DFT results

AM05 gives Zr4Cu6AlGa (space group Fmm2) (remark: doubtful: it includes the strain energy of another functional's geometry) a mixing enthalpy with respect to Fmmm Zr2Cu3Ga and Fmmm Zr2Cu3Al of -0.357 meV per atom.